Computed values

Q: What does r²SCAN + spin-orbit coupling give for AgLiNa2Cl4 (Imma)?
A: The band gap E_g including spin-orbit coupling (r2SCAN) is 3.62 eV.